DFT results

Formula; Case; Method; Remark; Result
H:Si0.5Ge0.5(100)-(2×1) with both atoms of every dimer singly H-terminated; "Al atom (in C2H6Al; bonded to 2 C, and to Si of the surface) of the adsorbed product of the step Si-H* + AlMe3 → Si-AlMe2* + CH4, at a coverage of 0.82/nm²"; r2SCAN ΔSCF on r2SCAN+rVV10 geometries; "not checked against measurements; one random arrangement of the alloy; the product may have lower forms"; "core-level Al 2p3/2 binding-energy shift (relative to Al bonded to 3 C in gaseous AlMe3) -1.36 eV; initial-state part of the Al 2p3/2 shift (relative to Al bonded to 3 C in gaseous AlMe3) 0.93 eV; final-state (screening) part of the Al 2p3/2 shift (relative to Al bonded to 3 C in gaseous AlMe3) -2.29 eV"
bare (110) surface of rutile TiO2; "Al atom (in C2H6Al; bonded to 2 C, and to 2 O of the surface) of the adsorbed product of the step AlMe3 → AlMe2* + Me*, at a coverage of 0.87/nm²"; r2SCAN ΔSCF on r2SCAN+rVV10 geometries; "not checked against measurements; the product may have lower forms"; "core-level Al 2p3/2 binding-energy shift (relative to Al bonded to 3 C in gaseous AlMe3) -0.84 eV; initial-state part of the Al 2p3/2 shift (relative to Al bonded to 3 C in gaseous AlMe3) 0.68 eV; final-state (screening) part of the Al 2p3/2 shift (relative to Al bonded to 3 C in gaseous AlMe3) -1.52 eV"
hydroxylated (0001) surface of α-Al2O3 with a bridging OH density of 15.3 nm⁻²; "Al atom (in a molecule with no bond to the surface; bonded to 3 C) of intact adsorbed Al2Me6, at a coverage of 0.73/nm²"; r2SCAN ΔSCF on r2SCAN+rVV10 geometries; "its lab check passed, but had no case like this; partly dissociated, with a bond stretched by over 18%"; "core-level Al 2p3/2 binding-energy shift (relative to the substrate's own line) -0.68 eV; initial-state part of the Al 2p3/2 shift (relative to the substrate's own line) -0.72 eV; final-state (screening) part of the Al 2p3/2 shift (relative to the substrate's own line) 0.04 eV"
β-Si3N4(0001) slab with 6.0 F and 6.0 NH per nm² on its surface; "Al atom (in C4H10Al; bonded to 2 C, and to 2 F of the surface) of reacted AlEt3 (split into C4H10AlF (with F from the slab, on F) and C2H5 (on Si)), at a coverage of 0.67/nm²"; HSE06 ΔSCF on r2SCAN+rVV10 geometries; "not checked against measurements; other products may be lower"; core-level Al 2p3/2 binding-energy shift (relative to Al bonded to 3 C in gaseous AlEt3) -0.01 eV